Calculated properties

Ti2NbVGe8 in C222; GGA-PBEsol; formation energy: -0.43 eV/atom
AuAg9In2 in Cmmm; PET-MAD-S 1.6 (machine-learned potential); formation energy: -0.03 eV/atom
NaBa3SbO6 in R-3c; MACE-MPA-0 (machine-learned potential); formation energy: -2.42 eV/atom
ThCr2Si2-type BaPd2As2 in I4/mmm; GGA-PBE; formation energy: -0.76 eV/atom
PbCdBr4 in P2/m; MACE-MPA-0 (machine-learned potential) (remark: doubtful: it includes the strain energy of another functional's geometry); formation energy: -1.04 eV/atom
zinc-blende GaAs in F-43m; GGA-PBE; formation energy: -0.35 eV/atom; vs measured: formation enthalpy -71 kJ/mol (298 K)
WMo2VO8 in Cm; r2SCAN meta-GGA (remark: doubtful: it includes the strain energy of another functional's geometry); formation energy: -2.10 eV/atom
Hf2ZrAl in Pmm2; DFT-LDA (remark: doubtful: it includes the strain energy of another functional's geometry); formation energy: -0.16 eV/atom
SnGe2W3O15 in Cm; GGA-PBEsol; formation energy: -1.84 eV/atom
LiAg2 in P-3m1; optB88-vdW; formation energy: -0.14 eV/atom
LiAgTa2O6 in R32; MACE-MPA-0 (machine-learned potential); formation energy: -2.49 eV/atom
Pb3CdS4 in R-3m; PET-OMat-S (machine-learned potential); formation energy: -0.53 eV/atom
SrRu2As2 in I4/mmm; GGA-PBE (remark: doubtful: it includes the strain energy of another functional's geometry); formation energy: -0.60 eV/atom
MgH2MoO5 in P-1; GGA-PBE; formation energy: -1.93 eV/atom
Ni6Al5In4 in R3; GGA-PBEsol (remark: doubtful: it includes the strain energy of another functional's geometry); formation energy: -0.39 eV/atom
LaCeB4C4 in P4/m; SevenNet-0 (machine-learned potential); formation energy: -0.51 eV/atom
ordered Si0.5Ge2.5N4 in R-3m; GGA-PBEsol; formation energy: -0.29 eV/atom
WMo3TeS4Se3 in Pm; LAK (remark: doubtful: it includes the strain energy of another functional's geometry); formation energy: -0.71 eV/atom
SnSiO4 in Pmn21; MACE-MPA-0+D3(BJ) (machine-learned potential); formation energy: -2.28 eV/atom
NbMoS4 in Cm, atomically thin sheet, 1 monolayer; PBE+D3(BJ); formation energy: -0.99 eV/atom
WTaC2 in P-6; GGA-PBEsol; formation energy: -0.02 eV/atom
ordered Si0.25Ge0.75O2 in P3m1; GGA-PBEsol (remark: doubtful: it includes the strain energy of another functional's geometry); formation energy: -1.88 eV/atom
Sc2GaN3 in Cmc21; GGA-PBEsol; formation energy: -1.39 eV/atom
MnCrIr6Si8 in R3; r2SCAN meta-GGA (remark: doubtful: it includes the strain energy of another functional's geometry); formation energy: -0.46 eV/atom
Si3C2Sn in P3m1; r2SCAN meta-GGA; formation energy: 0.53 eV/atom
HfZr2N3 in C2/m; MACE-MPA-0 (machine-learned potential); formation energy: -1.78 eV/atom
InGaAlSb3 in Pm; rSCAN (remark: doubtful: it includes the strain energy of another functional's geometry); formation energy: -0.24 eV/atom
wurtzite mercuric telluride; PBEsol+D3; formation energy: -0.08 eV/atom; vs measured: HgTe (F-43m): formation enthalpy -7.6 kcal/mol (298 K)
PtPd in C2/m; PET-OMAD-S (machine-learned potential); formation energy: -0.04 eV/atom
InSc3O6 in R3; r2SCAN meta-GGA; formation energy: -3.32 eV/atom
SbAsS3 in Pmn21; DFT-LDA (remark: doubtful: it includes the strain energy of another functional's geometry); formation energy: -0.26 eV/atom
LiSr3IrO6 in R-3c; PW91 (remark: doubtful: it includes the strain energy of another functional's geometry); formation energy: -2.21 eV/atom